First-principles data

WPdBa2O6 (I4/m); r2SCAN meta-GGA; volume per atom: 14 Å^3/atom
PdSeBr (P42/mmc); r2SCAN+rVV10; volume per atom: 24 Å^3/atom
SrBa2Si (Pnma); r2SCAN meta-GGA; volume per atom: 44 Å^3/atom
Tl3MoO4(HSeO3)·2H2O (P1); r2SCAN+rVV10; volume per atom: 15 Å^3/atom
hafnium monoboride (HfB) (Cmcm); r2SCAN meta-GGA; volume per atom: 13 Å^3/atom
Ni2CsTe3 (P-3m1); r2SCAN+rVV10; volume per atom: 30 Å^3/atom
Mo4P3Se (P-6m2); r2SCAN meta-GGA; volume per atom: 15 Å^3/atom
GaBiO3 (P4mm); r2SCAN meta-GGA; volume per atom: 13 Å^3/atom